[HSE06] ordered EuS₀.₅Te₀.₅ (space group P4/mmm, tetragonal), under uniaxial strain of +3% in the [100] direction, other dimensions fixed: max. atomic spin moment m_s = 6.715 Bohr magnetons